Computed values

compound, symmetry, system, functional, remark, formation energy per atom [eV per atom]
cesium rubidium zirconium fluoride CsRbZrF6, No. 164, "ordering with P-3m1 symmetry, 100% of pairs unlike", PET-MAD-S 1.6 (machine-learned potential), -, -3.71
ordered AuGaS0.5Se1.5, No. 156, -, PBE+D3(BJ), -, -0.09
defect chalcopyrite HgGa2S4, I-4, -, PW91, doubtful: it includes the strain energy of another functional's geometry, -0.66
cubic Na3PSe4, I-43m, -, PET-OMat-S (machine-learned potential), -, -0.76